DFT results

HSE12s predicts that a (10$\bar{1}$0)-oriented surface of NiRhF$_{6}$ (R$\bar{3}$) (film thickness 5.7 Å) (remark: doubtful: this k-mesh is coarse for a metal) has an EA of 7.56 eV. DFT-PBEsol predicts that a 2D form of ordered MoSSe$_{0.5}$Te$_{0.5}$ (remark: doubtful) has an EA of 3.60 eV.